crystal; system; method; result
gaseous AlMe2(AsH3); name: (arsine)dimethylaluminium; ωB97M-V//ωB97X-D3(BJ); "Al 3p character of the vertically ionized orbital 46 %; Al 3s character of the vertically ionized orbital 21 %; H 1s character of the vertically ionized orbital 11 %; C 2p character of the vertically ionized orbital 8 %; proportion of the orbital vacated on vertical ionisation lying outside the occupied shells of the free atoms 8 %; hole-orbital RMS radius (vertical ionisation) 2.1 Å"
gaseous AlMe2(NH3); name: amminedimethylaluminium; ωB97M-V//ωB97X-D3(BJ); "Al 3p character of the vertically ionized orbital 47 %; Al 3s character of the vertically ionized orbital 24 %; C 2p character of the vertically ionized orbital 8 %; H 1s character of the vertically ionized orbital 8 %; proportion of the orbital vacated on vertical ionisation lying outside the occupied shells of the free atoms 9 %; hole-orbital RMS radius (vertical ionisation) 1.9 Å"
gaseous AlMe(NEt2); name: (diethylamido)(methyl)aluminium; ωB97M-V//ωB97X-D3(BJ); "Al 3p character of the vertically ionized orbital 39 %; Al 3s character of the vertically ionized orbital 33 %; C 2p character of the vertically ionized orbital 12 %; proportion of the orbital vacated on vertical ionisation lying outside the occupied shells of the free atoms 6 %; hole-orbital RMS radius (vertical ionisation) 1.8 Å"